DFT results

According to r2SCAN+rVV10//rev-vdW-DF2, Mo(NH)(CO)2* on the Mo/N-terminated β-Mo2N(001) surface (remark: the same calculation in rev-vdW-DF2 missed its lab check) has a reaction energy of formation from solid molybdenum and the gases CH4, H2O, NH3 and H2 of 2.36 eV.